First-principles data

With transition-state theory on rev-vdW-DF2//r²SCAN+rVV10 (no better than guessing on published processes), we obtain for the initial uptake of MoCl5 after the inhibitor ethanol (100 Pa; a layer with a one-molecule gap in each cell wherever it stays) on bare Mo(110) vs. a-SiO2 (4.1 OH/nm²) (precursor partial pressure 10 Pa) (remark: this method missed its lab check on sticking probabilities; first steps on ideal surfaces, not a film's selectivity; one patch of a glass that a learned potential made; the slab has a lower form; this approach missed its lab check on selectivity; uptake on Mo(110) is rough) a log10[uptake rate on Mo(110) / uptake rate on SiO2] at 250 °C of 2.0 and a log10[uptake rate on Mo(110) / uptake rate on SiO2] at 400 °C of 2.5.